Simulation summary

Compound, Symmetry, System, Method, Mean atomic volume [Å3/atom]
Zr2Ti2Ag, Cmmm, 1 + 1 superlattice, MACE-MPA-0 (machine-learned potential), 19.7
orthorhombic Ag₂Sb₂TeSe, Pmc2₁, 1 + 1 superlattice, PET-OMat-S (machine-learned potential), 32.0
orthorhombic ordered Zn₀.₅Cd₀.₅As₂, F222, 1 + 1 superlattice, DFT-PBEsol, 22.7
cubic HfPtNi₄, F-43m, -, SevenNet-0 (machine-learned potential), 12.8